{"compound": "Li2ZnSiSe2S2", "space_group": "C2", "method": "MACE-MPA-0 (machine-learned potential)", "ΔH_f [eV atom⁻¹]": -0.93}